## PdAg15 (space group P-6m2), neutral Ag interstitial, 32-atom cell
rMS-RPBEl results
near-Fermi-level density of states (DOS, window half-width ≈ 0.4 eV): 0.293 states/eV per atom

## HgCd₂SnSe₄ (space group No. 82)
DFT-PBEsol results
volume per atom: 30.4 Å^3/atom

## Ga₃La (space group No. 12), Al_Ga (site 3 of 3), 1 in 24
DFT-r2SCAN results
substitution energy E_sub: 0.20 eV

## AgYMg₂ (space group No. 216), (110) surface plane, 12.4 Å film
DFT-r2SCAN results
near-Fermi-level density of states (DOS, window half-width ≈ 0.2 eV): 0.712 states/eV per atom

## ScHfIr2 (space group I4/mmm)
DFT-PBEsol results
theoretical energy band gap: 0.00 eV

## SnO, N_O in a sheet, 25% N
WC results
near-Fermi-level density of states (DOS, window half-width ≈ 0.4 eV): 0.432 states/eV per atom

## AlHgCdAgS₄ (space group No. 40)
PET-OMat-S (machine-learned potential) results
G_VRH: 14.61 GPa
VRH-averaged elastic modulus E: 39.74 GPa
highest Gamma-point phonon wavenumber of the calculated cell: 396.1 cm⁻¹
formation energy referenced to the Ama2 phases of AgCd₂AlS₄ and AgHg₂AlS₄: -3.048 meV/atom
polycrystalline Poisson's ratio ν (Hill average): 0.360
longitudinal wave velocity of the polycrystalline aggregate: 3.677 km/s

## Fr₄TeO₅ (space group No. 79)
DFT-HSE06 results
theoretical maximum bandgap in the neighbourhood of the Fermi energy: 2.891 eV
theoretical highest occupied to lowest unoccupied eigenvalue gap: 2.891 eV

## LaRb₃Cl₆ (space group No. 148)
DFT-PBEsol results
cell parameter a: 8.130 angstrom
lattice parameter c: 19.50 angstrom

## KCr3O8 (space group P-1)
PBEsol+DMFT results
largest long-lived d-shell local moment in the paramagnetic state: 2.803 μB
largest unscreened (instantaneous) d-shell local moment: 2.992 μB

## ZrHf₃Se₅Te₃ (space group No. 1)
r2SCAN+D3(BJ) results
cell parameter a: 3.826 angstrom
b-axis length: 6.650 angstrom
lattice parameter c: 13.58 angstrom

## VZrHfS₆ (space group No. 8), two-dimensional structure, 2 layers
HSEsol results
magnetic moment per atom: 0.11 Bohr magnetons per atom

## In₈Te₃Se₄S (space group No. 156), Br_Se (site 3 of 4), 1 in 12
r2SCAN+D3(BJ)-ATM results
remark: doubtful: it includes the strain energy of another functional's geometry
substitution energy E_sub: 0.78 eV

## CuRhIrBa (space group No. 160)
DFT-HSE06 results
near-Fermi-level density of states (DOS, window half-width ≈ 0.2 eV): 0.370 states/eV per atom
spin polarisation of the electronic states near the Fermi level: -35.11 %
maximum site-projected spin moment: 0.718 μB

## SnIrMnTi (space group No. 216), (110) surface plane, 4.4 Å film
DFT-HSE06 results
remark: doubtful
theoretical energy band gap: 0.00 eV

## theta-Al₂O₃
DFT (LDA) results
theoretical maximum bandgap in the neighbourhood of the Fermi energy: 4.683 eV
theoretical highest occupied to lowest unoccupied eigenvalue gap: 4.683 eV
expt.: band gap = 7.4 eV (θ)

## Ga₂Fe₄Mn₂C (space group No. 123), Pb_Ga, 25% Pb
r2SCAN+rVV10 results
near-Fermi-level density of states (DOS, window half-width ≈ 0.4 eV): 0.560 states/eV per atom
spin polarisation of the electronic states near the Fermi level: -36.18 %
total spin moment ms of the cell: 33.43 μB
maximum site-projected spin moment: 3.098 μB

## AuV₂S₄ (space group No. 44), (110) surface plane, 6.1 Å film
DFT-r2SCAN results
average nearest-neighbor distance: 2.253 angstrom
distance between the top and bottom atomic planes of the slab: 5.203 angstrom
min. internuclear distance: 2.135 angstrom

## InAl2Sb3 (space group Cc), (010) surface, 20.0 Å film
HISS+SOC results
remark: doubtful: it includes the strain energy of another functional's geometry
E_surf: 0.60 J m⁻²

## Zn₆CuRuCa₂ (space group No. 12)
DFT-PBEsol results
volume per atom: 19.3 Å^3/atom

## Pd₂Cs₄Te₃Se (space group No. 6)
DFT-PBEsol results
static k value: 11.2

## Al₄MgO₇ (space group No. 15), neutral V_Mg, 48-atom cell, from the pure elements
DFT-r2SCAN results
energy of formation: 10.45 eV

## Ga₂Sr₅ (space group No. 15), (001) surface plane, 4.0 Å film
DFT-PBEsol results
E_surf: 0.51 J m⁻²

## Cu₆NiRh (space group No. 123), neutral Hᵢ, 32-atom cell
DFT-PBEsol results
near-Fermi-level density of states (DOS, window half-width ≈ 0.4 eV): 0.743 states/eV per atom